Computed values

Formula	System	Method	Remark	log10 of the uptake rate ratio of W(110) to Si₃N₄ at 150 °C	log10 of the uptake rate ratio of W(110) to Si₃N₄ at 250 °C	log10 of the uptake rate ratio of W(110) to Si₃N₄ at 350 °C
bare W(110) surface versus an amorphous Si₃N₄ surface with 4.3 NH₂ per nm² and 4.3 NH per nm²	initial uptake of tetrakis(ethylmethylamido)hafnium after the inhibitor aniline (100 Pa; a layer with a one-molecule gap in each cell wherever it stays), precursor partial pressure 10 Pa	transition-state theory on rev-vdW-DF2//r2SCAN+rVV10 (no better than guessing on published processes)	this method missed its lab check on sticking probabilities; first steps on ideal surfaces, not a film's selectivity; one patch of a glass that a learned potential made; the slab has a lower form; this approach missed its lab check on selectivity; uptake on W(110) may be too high	2.2	3.5	4.0